Computed values

Formula; Case; Method; Remark; Result
the aqueous cleavage of the Si-Ge bond of SiHF2-GeH3 (a cluster model of SiGe) by water; 3 further explicit waters, in pure water, associative path; PBE0-D3(BJ)/SMD//B3LYP-D4; "this method missed its lab check; the change with temperature is unreliable; ωB97M-V's barriers for Ge and SiGe are far above those from measured etch rates"; "log10 of the Eyring rate per bond in s⁻¹ (80 °C, in pure water) 2.1; log10 of the Eyring rate per bond in s⁻¹ (160 °C, in pure water) 2.7"
attack of HF(aq) that breaks the Si–N bond of Si(NH2)2(OH)-NHSiH3 (a cluster representing silicon nitride); microsolvated by 3 extra waters, 1 mol/L etchant, associative route; LC-ωPBE-D3(BJ)/SMD//B3LYP-D4; "this method missed its lab check; the change with temperature is unreliable; probably overstates the barrier, as another protonated group would leave first; ωB97M-V's Si-N barriers are far below those from measured etch rates"; log10 of the Eyring rate per bond in s⁻¹ (80 °C, 1 mol/L of etchant) 4.9
the aqueous cleavage of the Si-Si bond of SiH(SiH3)(OH)-SiH3 (a cluster model of silicon) by acid hydrolysis with H3O⁺; 3 further explicit waters, etchant at 1 mol/L, associative path; PBE0-D3(BJ)/SMD//B3LYP-D4; "this method missed its lab check; the change with temperature is unreliable; probably too high, as the hydronium must stay beside the bond"; "log10 of the Eyring rate per bond in s⁻¹ (80 °C, 1 mol/L of etchant) -11.2; log10 of the Eyring rate per bond in s⁻¹ (160 °C, 1 mol/L of etchant) -8.7"
wet chemical oxidation of the Si-Ge bond in SiGe (cluster model SiF3-GeH3) by aqueous H2O2; extra explicit H2O: 3, etchant: 1 mol/L, reaction type: multistep oxidation; LC-ωPBE-D3(BJ)/SMD//B3LYP-D4; "this method missed its lab check; the change with temperature is unreliable; ωB97M-V's barriers for Ge and SiGe are far above those from measured etch rates"; log10 of the Eyring rate per bond in s⁻¹ (80 °C, 1 mol/L of etchant) -0.3
aqueous cleavage of the Si-Si bond of SiH2(OH)-SiH2PH2 (a cluster model of phosphorus-doped silicon) by water; adduct-free direct route in pure H₂O, 3 explicit waters in addition to the reactants; r²SCAN-D4/SMD//B3LYP-D4; "this method missed its lab check; the change with temperature is unreliable"; "log10 of the Eyring rate per bond in s⁻¹ (80 °C, in pure water) -3.3; log10 of the Eyring rate per bond in s⁻¹ (160 °C, in pure water) -1.8"
splitting of Si(CH3)3–OSiH3 (a cluster mimicking low-k organosilica) at the Si–O bond by F⁻ in water; microsolvated by 3 extra waters, 1 mol/L etchant, associative route; ωB97M-V/C-PCM//B3LYP-D4; "this method missed its lab check; the change with temperature is unreliable"; log10 of the Eyring rate per bond in s⁻¹ (80 °C, 1 mol/L of etchant) -1.2
aqueous-phase HF attack cleaving the B–O linkage of a B(OH)F-OSi(OH)3 cluster representing borosilicate glass; microsolvated by 3 extra waters, 1 mol/L etchant, associative route; PBE0-D3(BJ)/SMD//B3LYP-D4; "this method missed its lab check; the change with temperature is unreliable"; log10 of the Eyring rate per bond in s⁻¹ (80 °C, 1 mol/L of etchant) 5.3
oxidation of the Si–H bond in the silicon cluster model SiH(SiH3)2–H by aqueous Cl2; extra explicit H2O: 3, etchant: 1 mol/L, mechanism: one-step oxidation; DLPNO-CCSD(T)/CBS//B3LYP-D4 plus ωB97M-V/SMD solvation; "this method missed its lab check; the change with temperature is unreliable"; log10 of the Eyring rate per bond in s⁻¹ (80 °C, 1 mol/L of etchant) 3.5
breaking of the B-F bond on acid hydrolysis of the [B(OH)3-F]⁻ anion by H3O⁺ in water; dissociative reaction path, 1 M etchant, 3 added explicit waters; PBE0-D3(BJ)/SMD//B3LYP-D4; "this method missed its lab check; the change with temperature is unreliable"; "log10 of the Eyring rate per bond in s⁻¹ (80 °C, 1 mol/L of etchant) 6.7; log10 of the Eyring rate per bond in s⁻¹ (160 °C, 1 mol/L of etchant) 6.9"
P–O bond cleavage in PO(OH)2-OSi(OH)3 (phosphosilicate glass model cluster) via acidic hydrolysis with aqueous H3O⁺; microsolvated by 3 extra waters, 1 mol/L etchant, associative route; r²SCAN-D4/SMD//B3LYP-D4; "this method missed its lab check; the change with temperature is unreliable; probably too high, as the hydronium must stay beside the bond"; "log10 of the Eyring rate per bond in s⁻¹ (80 °C, 1 mol/L of etchant) -5.5; log10 of the Eyring rate per bond in s⁻¹ (160 °C, 1 mol/L of etchant) -4.2"
cleavage of the Si–H bond in the Si(SiH3)(SnH3)(OH)–H cluster model of SiGeSn by OH⁻ in aqueous solution; microsolvated by 3 extra waters, 1 mol/L etchant, associative route; LC-ωPBE-D3(BJ)/SMD//B3LYP-D4; "this method missed its lab check; the change with temperature is unreliable"; log10 of the Eyring rate per bond in s⁻¹ (80 °C, 1 mol/L of etchant) 3.8
the aqueous oxidation of the Si-Si bond of Si(SiH3)F2-SiH3 (a cluster model of silicon) by H2SO5; 3 further explicit waters, etchant at 1 mol/L, its parts already together, multistep oxidation; r²SCAN-D4/SMD//B3LYP-D4; "this method missed its lab check; the change with temperature is unreliable"; "log10 of the Eyring rate per bond in s⁻¹ (80 °C, 1 mol/L of preassociated etchant) 3.5; log10 of the Eyring rate per bond in s⁻¹ (130 °C, 1 mol/L of preassociated etchant) 3.5"
hydrolytic cleavage of the silicon–oxygen bond of the SiO2 model compound Si(OH)2F-OSiH3 facilitated by aqueous H3PO4; microsolvated by 3 extra waters, 1 mol/L etchant, associative route; LC-ωPBE-D3(BJ)/SMD//B3LYP-D4; "this method missed its lab check; the change with temperature is unreliable"; "log10 of the Eyring rate per bond in s⁻¹ (80 °C, 1 mol/L of etchant) 3.4; log10 of the Eyring rate per bond in s⁻¹ (160 °C, 1 mol/L of etchant) 3.3"
HF2⁻ attack on SiH(SiH3)2–Cl (molecular model of silicon after a halogen etch) in water with rupture of the Si–Cl bond; microsolvated by 3 extra waters, 1 mol/L etchant, associative route; DLPNO-CCSD(T)/CBS//B3LYP-D4 plus ωB97M-V/SMD solvation; "this method missed its lab check; the change with temperature is unreliable; rough, as its top isn't a saddle"; log10 of the Eyring rate per bond in s⁻¹ (80 °C, 1 mol/L of etchant) 6.8
B-O cleavage by aqueous H2PO4⁻ etchant in a B(OH)2-OSi(OH)3 cluster model of BSG (borosilicate glass); microsolvated by 3 extra waters, 1 mol/L etchant, associative route; LC-ωPBE-D3(BJ)/SMD//B3LYP-D4; "this method missed its lab check; the change with temperature is unreliable"; "log10 of the Eyring rate per bond in s⁻¹ (80 °C, 1 mol/L of etchant) 6.2; log10 of the Eyring rate per bond in s⁻¹ (160 °C, 1 mol/L of etchant) 5.5"
Si–O bond-breaking reaction between HF and SiH3-OH with participation of H3O⁺ under aqueous conditions; associative reaction path, 1 M etchant as a preformed complex, 3 added explicit waters; r²SCAN-D4/SMD//B3LYP-D4; "this method missed its lab check; the change with temperature is unreliable"; log10 of the Eyring rate per bond in s⁻¹ (80 °C, 1 mol/L of preassociated etchant) 5.0